Crystal & Symmetry & Theory & Result \\
\hline
orthorhombic Sr$_2$AuAl$_3$ & Fmmm, #69 & DFT-r2SCAN & mean Bader charge (Sr) 1.37 e; mean Bader charge (Au) -2.22 e; mean Bader charge (Al) -0.17 e \\
orthorhombic Rb$_4$NpPu$_3$O$_{12}$ & Immm, #71 & DFT-r2SCAN & electron density of states mass 5.5 m_e; effective density of conduction states at 300 K 3.3e+20 per cm³; distance to the next conduction band of its spin 0.00 eV; hole mass 3.9 m_e; hole density of states mass 3.9 m_e; effective density of valence states at 300 K 1.9e+20 per cm³ \\